Computed values

aqueous cleavage of the Si-Br bond of Si(SiH3)3-Br (a cluster model of silicon after a halogen's etch) by water (helped by F⁻), plus 3 explicit H2O, etchant conc. 1 M, proceeding associatively
functional: ωB97M-V/C-PCM//B3LYP-D4
remark: this method missed its lab check; in ωB97M-V/SMD it lies below a neighboring minimum, so is no barrier from that side
free energy of the second transition state (Si–Br bond breaking and 2 hydrogen transfers) with respect to the isolated reactants at 25 °C: -10.5 kJ mol⁻¹

Si–H bond rupture in aqueous medium with F⁻ as the etching species (SiGe represented by the cluster Si(GeH3)2(OH)–H), plus 3 explicit H2O, etchant conc. 1 M, proceeding associatively
functional: PBE0-D3(BJ)/SMD//B3LYP-D4
remark: this method missed its lab check; no saddle was found, so a constrained structure stands in for it
ΔG of TS2 vs. separated reactants (Si–H cleavage, 25 °C): 89.3 kJ mol⁻¹

aqueous cleavage of the Si-O bond of Si((CH2)3NH2)(OH)2-OSiH3 (a cluster model of a low-k film or a silane's monolayer) by water, associative mechanism, in pure water, 3 extra water molecules treated explicitly
functional: LC-ωPBE-D3(BJ)/SMD//B3LYP-D4
remark: this method missed its lab check; in ωB97M-V/SMD it lies below a neighboring minimum, so is no barrier from that side
Gibbs free energy of the second transition state (H transfer) relative to the separated reactants at 25 °C: 61.6 kJ mol⁻¹

Ge–O bond cleavage in Ge(OH)3-OGe(OH)3 (GeO2 cluster model) by two HF molecules in aqueous solution, associative reaction path, 1 M etchant as a preformed complex, 3 added explicit waters
functional: PBE0-D3(BJ)/SMD//B3LYP-D4
remark: this method missed its lab check; in ωB97M-V/SMD it lies below a neighboring minimum, so is no barrier from that side
Gibbs free energy of the second transition state (H transfer) relative to the separated reactants at 25 °C: 15.3 kJ mol⁻¹